Computed values

- Br1 I1 N2 Ti2 [Pmm2], fixed Hf$_2$N$_2$BrI cell: B1WC computed lowest direct band-gap energy E$_{dir}$ 0.815 eV
- Ga4 S2 Se1 Te1, 2D form, uniaxial strain of +1.5% parallel to the shortest primitive vector: HSE06+D3(BJ) computed lowest direct band-gap energy E$_{dir}$ 2.451 eV